1. rhombohedral SbI3 (R-3), Zn substituting for Sb, 1 in 8: PET-MAD-S 1.6+D3(BJ) (machine-learned potential) substitution energy -0.47 eV
2. Nb, Zr substitutional (Zr_Nb), 1 in 32: LDA substitution energy 0.30 eV
3. monoclinic N₂TiZr (P2/m), B dopant on a N site (B_N) (next to 2 Ti and 4 Zr), 1 in 16: r2SCAN (remark: doubtful: it includes the strain energy of another functional's geometry) substitution energy 2.46 eV
4. PtPdSi2 (Pmc21), Bi substituting for Si (next to 4 Pd, 2 Pt and 2 Si), 1 in 16: r2SCAN+D3(BJ)-ATM (remark: doubtful: it includes the strain energy of another functional's geometry) substitution energy 2.08 eV
5. NTi, Sn dopant on a Ti site (Sn_Ti), 1 in 16: TPSS (remark: doubtful: it includes the strain energy of another functional's geometry) substitution energy 6.43 eV
6. trigonal AlAsGa₂Sb₂ (P3m1), Ge dopant on a Sb site (Ge_Sb) (next to 3 Al and 1 Ga), 1 in 8: PET-OMAD-S (machine-learned potential) substitution energy 0.58 eV
7. Zr10Al3Sb3 (P-62m), Ga substituting for Al, 1 in 6: PBE substitution energy -0.35 eV
8. rhombohedral AlBiIn₃Sb₃ (R3m), Zn dopant on an Al site (Zn_Al), 1 in 4: PBE substitution energy 0.26 eV
9. monoclinic Ge₃O₈Si (C2), Al dopant on a Ge site (Al_Ge) (site 2 of 2), 1 in 6: LDA (remark: doubtful: it includes the strain energy of another functional's geometry) substitution energy -1.24 eV
10. TiSiC2 (P3m1), Ta substituting for Ti (site 3 of 4), 1 in 12: PBEsol substitution energy 0.79 eV
11. hexagonal Hf₂N₆NbTa₃ (P6̄m2), W dopant on a Nb site (W_Nb), 1 in 4: r2SCAN (remark: doubtful: it includes the strain energy of another functional's geometry) substitution energy 2.31 eV
12. orthorhombic CHf₂Mo₂N (Cmmm), S dopant on a N site (S_N), 1 in 4: PBEsol substitution energy 2.46 eV
13. B20 NiSi, Fe dopant on a Ni site (Fe_Ni), 1 in 16: PBEsol substitution energy -0.79 eV
14. tetragonal GeSi₁₄Sn (P4̄2m), Ga dopant on a Si site (Ga_Si) (site 5 of 5), 1 in 28: RPBE (remark: doubtful: it includes the strain energy of another functional's geometry) substitution energy 0.43 eV
15. triclinic Ge₃N₄O₂Si (P1), Se dopant on a N site (Se_N) (site 2 of 4), 1 in 12: LDA (remark: doubtful: it includes the strain energy of another functional's geometry) substitution energy 4.04 eV
16. trigonal GeSiSn (P3m1), As dopant on a Ge site (As_Ge) (next to 1 Ge and 3 Sn), 1 in 8: PBE+D3(BJ) substitution energy 0.21 eV
17. YN (P63/mmc), O substituting for N, 1 in 24: r2SCAN substitution energy -2.85 eV
18. tetragonal HfN₄Ti₂Zr (I4̄m2), vanadium dopant on a Ti site (site 2 of 2), 1 in 8: LDA (remark: doubtful: it includes the strain energy of another functional's geometry) substitution energy 1.83 eV
19. trigonal In₄SSe₃ (P3m1), Br dopant on a S site (Br_S), 1 in 4: PET-OMat-S+D3(BJ) (machine-learned potential) substitution energy 0.29 eV
20. rhombohedral Ge₅Si₉ (R3m), As dopant on a Ge site (As_Ge) (site 4 of 5), 1 in 15: PET-OMat-S (machine-learned potential) substitution energy 0.24 eV
21. kesterite-type Cu₂S₄SnZn, Li dopant on a Zn site (Li_Zn), 1 in 4: PBEsol substitution energy -0.54 eV
22. hexagonal S₈W₃Zr (P6̄m2), Cl dopant on a S site (Cl_S) (site 1 of 4), 1 in 24: MACE-MPA-0 (machine-learned potential) (remark: doubtful: it includes the strain energy of another functional's geometry) substitution energy 0.64 eV
23. triclinic Bi₃SbTe₆ (P1), As dopant on a Te site (As_Te) (site 1 of 6), 1 in 18: PET-OMat-S+D3(BJ) (machine-learned potential) substitution energy 0.71 eV
24. LaGd3O6 (Pm), As substituting for O (site 1 of 6), 1 in 18: r2SCAN (remark: doubtful: it includes the strain energy of another functional's geometry) substitution energy 6.25 eV